crystal  space group  case  functional  remark  result
Ge$_3$Si$_6$C  Cm, monoclinic  -3% uniaxial strain parallel to [001]  r2SCAN+rVV10  -  volume per atom 18.3 Å³/atom
SnPtYLi  F$\bar{4}$3m, cubic  -  GGA-PBEsol  -  low-frequency dielectric constant 25.2
ordered Sn$_{0.25}$Ge$_{0.75}$S$_2$  C2, monoclinic  -  GGA-PBEsol  -  volume per atom 24.6 Å³/atom
In$_2$HgCu$_2$S$_5$  Cm, monoclinic  -  BEEF-vdW  -  calculated energy gap 0.00 eV
Cu$_2$GeTe$_3$  Imm2, orthorhombic  -  GGA-PBEsol  without LO-TO splitting  highest phonon wavenumber at q = 0 (without LO–TO splitting) 217 cm⁻¹
LuLiSTe  P3m1, trigonal  -  WC  -  ΔE$_f$ -1.55 eV per atom
PbHfSr$_4$O$_8$  P2/m, monoclinic  -  LDA  -  CBM effective mass 0.49 m_e
AuCu$_4$Sc  F$\bar{4}$3m, cubic  constrained to the ScNi$_4$Au lattice  PBEsol+SOC  -  calculated energy gap 0.00 eV